When BaSiP2 in C2/c, No. 15 is calculated with r²SCAN, the lattice thermal conductivity in its best direction at 300 K by the Boltzmann equation in r2SCAN is 1.22 W/(m K). We ran r²SCAN on CsAcNb2O7 in P4/mmm and found that its lattice thermal conductivity in its best direction at 300 K by the Boltzmann equation in r2SCAN is 3.95 W/(m K). We ran r²SCAN on Rb6AlSb3 in P21/m and found that its lattice thermal conductivity in its best direction at 300 K by the Boltzmann equation in r2SCAN is 0.36 W/(m K) and its rise in the lattice thermal conductivity in r2SCAN at 300 K with one isotope of each element is 0.06 %. We ran r²SCAN on chalcopyrite copper gallium telluride (temperature: 300) and found that its lattice thermal conductivity in its best direction at 300 K by the Boltzmann equation in r2SCAN is 11.88 W/(m K), its mean lattice thermal conductivity with one isotope of each element at 300 K by the Boltzmann equation in r2SCAN is 12.11 W/(m K), its share of the heat-carrying phonons' scattering that is by four-phonon collisions at 300 K by the Boltzmann equation in r2SCAN is 14.9 %, its free path beyond which half of the heat is carried at 300 K by the Boltzmann equation in r2SCAN is 175.9 nm, its lattice thermal conductivity along a at 300 K by the Boltzmann equation in r2SCAN is 11.86 W/(m K) and its lattice thermal conductivity along b at 300 K by the Boltzmann equation in r2SCAN is 11.86 W/(m K). In experiments on CuGaTe2 (I-42d), the thermal conductivity is 0.064 W/(cm K) (chalcopyrite). When GaS in R3m is calculated with r²SCAN+D4, the lattice thermal conductivity in its best direction at 300 K by the Boltzmann equation in r2SCAN is 40.68 W/(m K). When Mg3SeS2 in C2/c, No. 15 (temperature: 300) is calculated with r²SCAN, the lattice thermal conductivity in its best direction at 300 K by the Boltzmann equation in r2SCAN is 5.38 W/(m K), the mean lattice thermal conductivity with one isotope of each element at 300 K by the Boltzmann equation in r2SCAN is 4.87 W/(m K), the share of the heat-carrying phonons' scattering that is by four-phonon collisions at 300 K by the Boltzmann equation in r2SCAN is 8.8 %, the free path beyond which half of the heat is carried at 300 K by the Boltzmann equation in r2SCAN is 38.2 nm, the lattice thermal conductivity along a at 300 K by the Boltzmann equation in r2SCAN is 5.06 W/(m K) and the lattice thermal conductivity along b at 300 K by the Boltzmann equation in r2SCAN is 4.50 W/(m K). We ran r²SCAN+rVV10 on Li2CdGeS4 in Pmn21 and found that its lattice thermal conductivity in its best direction at 300 K by the Boltzmann equation in r2SCAN is 6.16 W/(m K). When AgCuIn10S16 in P-4m2, No. 115 is calculated with r²SCAN, the lattice thermal conductivity in its best direction at 300 K by the Boltzmann equation in r2SCAN is 2.53 W/(m K). We ran r²SCAN on CaPbTe2 in R-3m, No. 166 (temperature: 300) and found that its lattice thermal conductivity in its best direction at 300 K by the Boltzmann equation in r2SCAN is 1.41 W/(m K), its mean lattice thermal conductivity with one isotope of each element at 300 K by the Boltzmann equation in r2SCAN is 1.39 W/(m K), its share of the heat-carrying phonons' scattering that is by four-phonon collisions at 300 K by the Boltzmann equation in r2SCAN is 15.5 %, its free path beyond which half of the heat is carried at 300 K by the Boltzmann equation in r2SCAN is 15.5 nm, its lattice thermal conductivity along a at 300 K by the Boltzmann equation in r2SCAN is 1.37 W/(m K) and its lattice thermal conductivity along b at 300 K by the Boltzmann equation in r2SCAN is 1.37 W/(m K). When Ag2InGaTe4 in I-4 is calculated with r²SCAN, the lattice thermal conductivity in its best direction at 300 K by the Boltzmann equation in r2SCAN is 1.75 W/(m K). When HgGa4As4Se in Cm, No. 8 (temperature: 300, grain: 20) is calculated with r²SCAN, the lattice thermal conductivity in its best direction at 300 K by the Boltzmann equation in r2SCAN is 5.24 W/(m K), the mean lattice thermal conductivity with one isotope of each element at 300 K by the Boltzmann equation in r2SCAN is 3.98 W/(m K), the share of the heat-carrying phonons' scattering that is by four-phonon collisions at 300 K by the Boltzmann equation in r2SCAN is 17.8 %, the free path beyond which half of the heat is carried at 300 K by the Boltzmann equation in r2SCAN is 33.7 nm, the lattice thermal conductivity along a at 300 K by the Boltzmann equation in r2SCAN is 3.58 W/(m K) and the lattice thermal conductivity along b at 300 K by the Boltzmann equation in r2SCAN is 5.24 W/(m K). When SrO3 in Aea2, No. 41 is calculated with r²SCAN, the lattice thermal conductivity in its best direction at 300 K by the Boltzmann equation in r2SCAN is 2.64 W/(m K) and the rise in the lattice thermal conductivity in r2SCAN at 300 K with one isotope of each element is 0.11 %. We ran r²SCAN+D4 on BiGeTe3 in P-31m and found that its lattice thermal conductivity in its best direction at 300 K by the Boltzmann equation in r2SCAN is 2.69 W/(m K). When CuMg2InS4 in I-42m, No. 121 is calculated with r²SCAN+rVV10, the lattice thermal conductivity in its best direction at 300 K by the Boltzmann equation in r2SCAN is 9.35 W/(m K). When RbSbTeO6 in P312, No. 149 is calculated with r²SCAN, the lattice thermal conductivity in its best direction at 300 K by the Boltzmann equation in r2SCAN is 8.67 W/(m K). We ran r²SCAN on ordered Mg0.4Cd0.2Zn0.4Te in I-4m2, No. 119 and found that its lattice thermal conductivity in its best direction at 300 K by the Boltzmann equation in r2SCAN is 7.14 W/(m K) and its rise in the lattice thermal conductivity in r2SCAN at 300 K with one isotope of each element is 2.89 %. When Lu4Zr3O12 in P-1, No. 2 is calculated with r²SCAN, the lattice thermal conductivity in its best direction at 300 K by the Boltzmann equation in r2SCAN is 5.61 W/(m K). We ran r²SCAN on stannite Cu2CdSiTe4 and found that its lattice thermal conductivity in its best direction at 300 K by the Boltzmann equation in r2SCAN is 5.28 W/(m K). When zinc silicate-III is calculated with r²SCAN, the lattice thermal conductivity in its best direction at 300 K by the Boltzmann equation in r2SCAN is 12.74 W/(m K). When KNbO2(SeO4)·H2O in P21/c, No. 14 is calculated with r²SCAN, the lattice thermal conductivity in its best direction at 300 K by the Boltzmann equation in r2SCAN is 1.31 W/(m K). We ran r²SCAN on ordered Mg0.5Zn0.5O in P3m1, No. 156 and found that its lattice thermal conductivity in its best direction at 300 K by the Boltzmann equation in r2SCAN is 51.38 W/(m K) and its rise in the lattice thermal conductivity in r2SCAN at 300 K with one isotope of each element is 8.94 %. We ran r²SCAN+rVV10 on CaCd4Te5 in I-4m2, No. 119 and found that its lattice thermal conductivity in its best direction at 300 K by the Boltzmann equation in r2SCAN is 1.96 W/(m K). We ran r²SCAN on Na3AlAs2 in Ibam, No. 72 and found that its lattice thermal conductivity in its best direction at 300 K by the Boltzmann equation in r2SCAN is 1.65 W/(m K). When SrTe2 in I4/mcm, No. 140 is calculated with r²SCAN+rVV10, the lattice thermal conductivity in its best direction at 300 K by the Boltzmann equation in r2SCAN is 2.09 W/(m K).